Compound & Symmetry & System & observed & Method & Remark & Result \\
\hline
NASICON-type magnesium titanium phosphate & - & (01$\bar{1}$2) slab & - & r2SCAN meta-GGA & - & γ$_{surf}$ 0.75 J/m2 \\
KTi6O4N4 & P21/m & - & - & r2SCAN meta-GGA & - & bulk modulus B$_{0}$ 128 GPa \\
NiB (nickel monoboride) & No. 62 & - & - & r2SCAN meta-GGA & - & shear modulus 123 GPa; Young's modulus 321 GPa \\
Hf3Ru4Bi & Im-3m & (110) surface & - & RPBE & - & N adsorption energy (RPBE) -1.14 eV \\
CaK$_{2}$Mn$_{4}$NaO$_{16}$SrY$_{3}$ & No. 2 & - & - & r2SCAN meta-GGA & - & shear modulus 66 GPa; Young's modulus 167 GPa \\
CsS$_{3}$Sc$_{2}$ & No. 164 & (0001) slab & - & DFT-LDA & - & γ$_{surf}$ 0.46 J/m2 \\
Ge$_{6}$Mo$_{5}$Si$_{6}$Tc & No. 13 & - & - & r2SCAN meta-GGA & - & mass density 7.32 g/cc; E$_{compound}$ − E$_{competing}$ phases 18 meV/atom; cohesive energy per atom 5.07 eV/atom; density of states at the Fermi energy 0.12 per eV per atom \\
Mo2(ClF6)(PF6)F12 & Fm-3m & - & - & HSE06 hybrid DFT & - & calculated VBM–CBM gap 0.10 eV \\
Ge$_{2}$Li$_{3}$S$_{8}$Y$_{7}$ & No. 160 & (0001) slab & - & r2SCAN meta-GGA & - & γ$_{surf}$ 0.44 J/m2 \\
cubic strontium titanium oxide & - & - & density = 5.13 g/cm³ (specific gravity) & r2SCAN+U+rVV10 & - & mass density 5.13 g/cc; E$_{compound}$ − E$_{competing}$ phases -53 meV/atom \\
CsCuS$_{2}$SeTi & No. 63 & - & - & r2SCAN+rVV10 & - & bulk modulus B$_{0}$ 45 GPa \\
IrNb$_{7}$O$_{40}$ReTa$_{7}$ & No. 1 & (001) slab & - & r2SCAN meta-GGA & - & γ$_{surf}$ 0.70 J/m2 \\
OsSc$_{2}$Si & No. 216 & - & - & r2SCAN+rVV10 & - & mass density 8.08 g/cc; E$_{compound}$ − E$_{competing}$ phases 227 meV/atom; cohesive energy per atom 5.97 eV/atom \\
As$_{6}$BiGa$_{9}$Ge$_{2}$ & No. 5 & (001) slab & - & r2SCAN meta-GGA & - & γ$_{surf}$ 0.69 J/m2 \\
C$_{3}$Nb$_{4}$ & No. 65 & (201) slab & - & r2SCAN meta-GGA & - & E$_{ad}$ (intact NH$_{3}$, r2SCAN) -0.95 eV \\
BrCdHS & No. 186 & - & - & the RPA on parting layers (on PBEsol's orbitals, with r2SCAN+rVV10's spacing and relaxation) & - & exfoliation energy in the random phase approximation 21.2 meV Å⁻² \\
CsMo$_{3}$RbSb$_{3}$Se$_{3}$Tc$_{3}$ & No. 11 & - & - & DFT-LDA & - & bulk modulus B$_{0}$ 35 GPa \\
Ba8Co5Ge7O28 & P1 & - & - & r2SCAN+U & the magnetic order is undecided & magnetization M 0.06 Bohr magnetons per atom \\
Ir$_{3}$Y & No. 57 & neutral vacant iridium site, Ir-rich & - & r2SCAN meta-GGA & - & energy of formation 0.46 eV \\
Mn2CoSn3 & Cmmm & - & - & r2SCAN meta-GGA & - & largest local moment 3.46 Bohr magnetons; μ_0M_s 0.81 T; Fermi-level spin polarization magnitude 11 %; energy advantage of parallel spin alignment over the best alternative arrangement 12 meV per magnetic atom \\
BFe$_{14}$La$_{2}$ & No. 136 & - & - & r2SCAN meta-GGA & - & volume per atom 14.1 Å3/atom \\
chalcopyrite CaGeN$_{2}$ & - & - & - & HSE06 hybrid DFT & - & volume per atom 13.2 Å3/atom \\
CaTa$_{2}$O$_{6}$ (calcium metatantalate) & No. 26 & interstitial hydrogen atom & - & derived from HSE06, and from the study of a defect (r2SCAN, against HSE06's band edges) & - & E$_{form}$(H⁺) at the H donor level 1.73 eV \\
BiMoO$_{5}$Tl & No. 2 & - & - & r2SCAN meta-GGA & - & formation enthalpy -1.68 eV/atom \\